The neutral point defect V_{Sb} (site 1 of 3) in In₂GaAl₃Sb₆ (P1) (36-atom supercell, referenced to the pure elements) was studied in GGA-PBEsol (remark: doubtful), where its formation energy E_f equals 2.5 eV. Within r²SCAN, the neutral point defect V_{K} in K₂CdN₁₂ (C2/m) (45-atom supercell, referenced to the pure elements) (remark: doubtful: it includes the strain energy of another functional's geometry) is found to have a formation energy E_f of 4.5 eV. Within r²SCAN, the neutral point defect Cdᵢ in ordered Mg₀.₂₅Cd₀.₁₂₅Zn₀.₆₂₅O (R3m) (48-atom supercell, referenced to the pure elements) is found to have a formation energy E_f of 3.4 eV. A neutral Nb-on-Hf antisite in Hf2NbAl (P4/mmm) (32-atom cell, from the pure elements) was studied in PET-OMat-S (machine-learned potential), where its formation energy E_f equals 0.1 eV. The neutral point defect V_{Na} in NaBaHgBi (F4̄3m) (32-atom supercell, referenced to the pure elements) was studied in r²SCAN+SOC (remark: doubtful: it includes the strain energy of another functional's geometry), where its formation energy E_f equals 1.5 eV. Within HSE, a neutral Al vacancy (site 2 of 4) in Sc3HfAl8 (Cm) (36-atom cell, from the pure elements) (remark: doubtful: it includes the strain energy of another functional's geometry) is found to have a formation energy E_f of 2.3 eV. The neutral point defect V_{In} in In₂AlPAs₂ (I4̄m2) (30-atom supercell, referenced to the pure elements) was studied in BLYP+D3(BJ) (remark: doubtful: it includes the strain energy of another functional's geometry), where its formation energy E_f equals 3.8 eV. A neutral W-on-Mo antisite in W5Mo2 (R-3m) (28-atom cell, W-rich) was studied in r²SCAN+SOC (remark: doubtful: it includes the strain energy of another functional's geometry), where its formation energy E_f equals 0.0 eV. Within r²SCAN, the neutral point defect Vac_{V} (next to 8 V) in V₃Ir (Fm3̄m) (supercell size: 32 atoms, chemical potential limit: V-rich) is found to have a formation energy E_f of 1.8 eV. The neutral point defect V_{Ba} in BaAgSi (Immm) (24-atom supercell, referenced to the pure elements) was studied in GGA-PBEsol, where its formation energy E_f equals 3.2 eV. Within HSE, the neutral point defect Hᵢ in TaMn₂S₆ (C2/m) (27-atom supercell, referenced to the pure elements) (remark: doubtful: it includes the strain energy of another functional's geometry) is found to have a formation energy E_f of 0.6 eV. Within SevenNet-0 (machine-learned potential), the neutral point defect V_{Al} (site 2 of 6) in Al₆P₂As₃Sb (Pmm2) (24-atom supercell, referenced to the pure elements) is found to have a formation energy E_f of 3.2 eV.